Simulation summary

[r2SCAN+D3(BJ)-ATM] wurtzite ZnSe (space group P63mc), Ge substituting for Se, 1 in 18: calculated gap between filled and empty levels = 0.244 eV
[vdW-DF2] tetragonal Ir2RhGa4 (space group I4/mmm), neutral H interstitial, vs. pure elements, 28 atoms/cell (remark: doubtful: it includes the strain energy of another functional's geometry): formation energy = 1.03 eV